Calculated properties

Pt5SSe9 (space group P3m1), neutral Se_i, 45-atom supercell; optB88-vdW (remark: doubtful); density of states within about 0.4 eV of the Fermi level: 0.232 states/eV per atom
Ta4CrMo5C4N6 (space group P3m1), widely separated impurity pair; optB88-vdW; density of states within about 0.4 eV of the Fermi level: 0.276 states/eV per atom
CoOs3Ga (space group Cm); optPBE-vdW; density of states within about 0.4 eV of the Fermi level: 1.088 states/eV per atom; energy of mixing from Os4Ga and Co4Ga in the I4/m structure: -6.816 meV/atom
Ti2AlC MAX phase; LAK; density of states within about 0.4 eV of the Fermi level: 0.347 states/eV per atom